First-principles data

According to r2SCAN, trigonal Ba3SrTa2O9 (space group P-3m1, No. 164) has an energy separation between the two highest valence bands of 0.00 eV.
According to r2SCAN, tetragonal BaCu4SeS2 (space group P4/mmm, No. 123) has an energy separation between the two highest valence bands of 0.00 eV.
According to r²SCAN+rVV10, rhombohedral K3TaPo3Se (space group R3m, No. 160) has an energy separation between the two highest valence bands of 0.38 eV.
According to r2SCAN, tetragonal CsNa2Hg2F7 (space group I4/mmm, No. 139) has an energy separation between the two highest valence bands of 0.00 eV.
According to r2SCAN, trigonal Li2RaMg(PO4)2 (space group P-3, No. 147) has an energy separation between the two highest valence bands of 0.00 eV.
At the r2SCAN level, monoclinic K4CdPd3O8 (space group C2/m, No. 12) shows an energy separation between the two highest valence bands of 0.29 eV.
According to r2SCAN, orthorhombic CuInSeS (space group I2_12_12_1, No. 24) has an energy separation between the two highest valence bands of 0.01 eV.
At the r2SCAN level, Sm2DyYN4 (space group P2/m) shows an energy separation between the two highest valence bands of 0.00 eV.
At the r2SCAN level, orthorhombic CaYCuS3 (space group Pnma, No. 62) shows an energy separation between the two highest valence bands of 0.08 eV.
At the r²SCAN+rVV10 level, triclinic C30H34 (space group P-1, No. 2) shows an energy separation between the two highest valence bands of 1.46 eV.
According to r²SCAN+rVV10, monoclinic C11H10O2 (space group P2_1, No. 4) has an energy separation between the two highest valence bands of 0.00 eV.
At the r2SCAN level, LaYO2(O2) (space group Cm) shows an energy separation between the two highest valence bands of 0.02 eV.
According to r2SCAN, orthorhombic CaGaB3O7 (space group Cmme, No. 67) has an energy separation between the two highest valence bands of 0.12 eV.
At the r²SCAN+rVV10 level, monoclinic C21H14F2OS (space group P2_1, No. 4) shows an energy separation between the two highest valence bands of 0.07 eV.
According to r2SCAN, BaBi2Mo4O16 (space group C2/c) has an energy separation between the two highest valence bands of 0.00 eV.
According to r2SCAN, orthorhombic TlSrAlF6 (space group Imma, No. 74) has an energy separation between the two highest valence bands of 0.10 eV.
According to r²SCAN+rVV10, orthorhombic Ra3PbSe4 (space group Cmmm, No. 65) has an energy separation between the two highest valence bands of 0.00 eV.
According to r²SCAN+rVV10, tetragonal Tl2HgSiSe4 (space group I-42m, No. 121) has an energy separation between the two highest valence bands of 0.47 eV.
According to r²SCAN+rVV10, monoclinic C12H6N2O2S2 (space group P2_1/c, No. 14) has an energy separation between the two highest valence bands of 0.00 eV.
At the r²SCAN+rVV10 level, monoclinic Rb8O3Cl2 (space group C2/m, No. 12) shows an energy separation between the two highest valence bands of 0.00 eV.
According to r2SCAN, Cs2(O2)F6 (space group P1) has an energy separation between the two highest valence bands of 0.34 eV.
At the r2SCAN level, trigonal Rb2CoAgH6 (space group P-3m1, No. 164) shows an energy separation between the two highest valence bands of 0.00 eV.
At the r²SCAN+rVV10 level, rhombohedral tin hypothiodiphosphate (space group R-3, No. 148) shows an energy separation between the two highest valence bands of 0.18 eV.
According to r2SCAN, Na2PdF4 (space group P21/c) has an energy separation between the two highest valence bands of 0.00 eV.
At the r2SCAN level, La3In5O12 (space group Ia-3d) shows an energy separation between the two highest valence bands of 0.00 eV.
According to r2SCAN, Rb2NaZn2F7 (space group I4/mmm) has an energy separation between the two highest valence bands of 0.00 eV.
According to r2SCAN, orthorhombic calcium pyroborate (space group P2_12_12_1, No. 19) has an energy separation between the two highest valence bands of 0.00 eV.
According to r2SCAN, Li2LaTbO2Se2 (space group P4mm) has an energy separation between the two highest valence bands of 0.00 eV.
At the r2SCAN level, beta-silver orthovanadate shows an energy separation between the two highest valence bands of 0.44 eV.
According to r²SCAN+rVV10, Li4TmY3Te8 (space group R-3m) has an energy separation between the two highest valence bands of 0.00 eV.
According to r²SCAN+rVV10, triclinic AgBr4Cl (space group P-1, No. 2) has an energy separation between the two highest valence bands of 0.01 eV.
According to r²SCAN+rVV10, orthorhombic TlIO2Cl2 (space group Cmcm, No. 63) has an energy separation between the two highest valence bands of 0.08 eV.